Calculated properties

At the r²SCAN with spin–orbit coupling level, Sr(PF6)F (P-1, no. 2) shows a SOC-corrected r2SCAN band gap of 7.80 eV. According to r²SCAN with spin–orbit coupling, Cs2GeW3O12 (C2) has a SOC-corrected r2SCAN band gap of 3.11 eV. According to r²SCAN with spin–orbit coupling, RhI2Br (C2/m) has a SOC-corrected r2SCAN band gap of 1.05 eV. According to r²SCAN with spin–orbit coupling, Cs2NaSbBr6 (Fm-3m, no. 225) has a SOC-corrected r2SCAN band gap of 2.69 eV. At the r²SCAN with spin–orbit coupling level, LiHg2GaS4 (I-42m, no. 121) shows a SOC-corrected r2SCAN band gap of 1.37 eV. At the r²SCAN with spin–orbit coupling level, Mg2NbN3 (C2/c, no. 15) shows a SOC-corrected r2SCAN band gap of 1.67 eV. According to r²SCAN with spin–orbit coupling, LaAgI4 (C2/m, no. 12) has a SOC-corrected r2SCAN band gap of 1.96 eV. According to r²SCAN with spin–orbit coupling, SrPbBr4 (P2/m, no. 10) has a SOC-corrected r2SCAN band gap of 3.05 eV. According to r²SCAN with spin–orbit coupling, K2AtF (P4/nmm, no. 129) has a SOC-corrected r2SCAN band gap of 3.35 eV. At the r²SCAN with spin–orbit coupling level, Cs2VTe2S (C2/m) shows a SOC-corrected r2SCAN band gap of 0.85 eV. According to r²SCAN with spin–orbit coupling, Rb2Ce2MgS6 (C2/m, no. 12) has a SOC-corrected r2SCAN band gap of 1.48 eV. According to r²SCAN with spin–orbit coupling, Li4PbNiO6 (C2, no. 5) has a SOC-corrected r2SCAN band gap of 1.76 eV. At the r²SCAN with spin–orbit coupling level, Pt2Sc2O7 (Fd-3m, no. 227) shows a SOC-corrected r2SCAN band gap of 2.12 eV. At the r²SCAN with spin–orbit coupling level, ScIn2F5 (C2/c, no. 15) shows a SOC-corrected r2SCAN band gap of 2.28 eV. According to r²SCAN with spin–orbit coupling, C18H16O2 (P21/c) has a SOC-corrected r2SCAN band gap of 2.71 eV. At the r²SCAN with spin–orbit coupling level, KLi2(OH)3 (P21/m) shows a SOC-corrected r2SCAN band gap of 5.56 eV.